Calculated properties

Crystal & Space group & Functional & Volume per atom [Å³/atom] \\
\hline
Ho4AsS3 & Pm-3m & r2SCAN & 21.4 \\
indium vanadium oxide In₃VO₆ & R3̄, rhombohedral & r2SCANh & 12.3 \\